compound & method & remark & intrinsic activation energy of the surface step, from the adsorbed reactant [eV] \\
\hline
decomposition step of surface-bound cyclic C(CHCH)CHCHCHCH to cyclic C(CHC)CHCHCHCH plus adsorbed H on Co(0001) & r²SCAN+rVV10//rev-vdW-DF2 & the same calculation in rev-vdW-DF2 missed its lab check; its magnetic state may differ from rev-vdW-DF2's & 0.62 \\
formation of CH₃CH₂CH₂CH₂* and an adsorbed hydrogen atom from CH₃CH₂CH₂CH₃* on silicon-terminated C49-type TiSi₂(021) (Miller indices for a < c < b) & RPBE//rev-vdW-DF2 & the reactant is unbound in this method, so this means little & 1.96 \\
bond scission of adsorbed NH₂NH that gives NHNH* and H* on ruthenium (101̄5) & optB88-vdW//rev-vdW-DF2 & the same calculation in rev-vdW-DF2 missed its lab check & 0.87 \\
the reaction CH3COH* → CH2COH* + H* on Rh(111) & rev-vdW-DF2 & this method missed its lab check & 0.49 \\
CH₃C(CH)NCHCHNC(CH₃)CH₃* dissociation to CH₃C(CH)NCHCHNC(CH₂)CH₃* + H* on the NiAl(110) surface exposing both Al and Ni & rev-vdW-DF2 & this method missed its lab check & 0.87 \\
OSiO(ads) → SiO(ads) + O(ads) on Ni-terminated δ-Ni₂Si(100) (axes b < a < c) & r²SCAN+rVV10//rev-vdW-DF2 & the same calculation in rev-vdW-DF2 missed its lab check & 0.74 \\
bond scission of adsorbed CHNHC that gives CNHC* and H* on nickel (111) & optB88-vdW//rev-vdW-DF2 & the same calculation in rev-vdW-DF2 missed its lab check & 1.01 \\
the reaction C2H5* → CH3CH* + H* on Mo(110) & optB88-vdW//rev-vdW-DF2 & the same calculation in rev-vdW-DF2 missed its lab check & 0.63 \\